Computed values

At the DFT-PBE level, B11 Be7 (space group C222) shows a magnetic moment of 0.00 μB per atom.